Calculated properties

When an interstitial O2 molecule in a-GaZnO with Ga:Zn = 5:1 (q = 0, O2 (triplet), no M–O bonds (M = metal)) is calculated with r2SCAN meta-GGA (remark: a learned potential made the glass), the O–O bond distance is 1.212 Å, the maximum harmonic wavenumber ν̃_max of the defect atoms, host held fixed is 1539 cm⁻¹ and the ⟨q_Bader⟩ of those O atoms is -0.07 e.